DFT results

r²SCAN gives a (001) slab of Mn-Ni compound MnNi2 (C2/m, monoclinic) a workfunction of 4.6 eV.

r²SCAN+rVV10 predicts that a (10-14) slab of cesium titanium telluride CsTiTe2 (R-3m, rhombohedral) has a workfunction of 2.8 eV.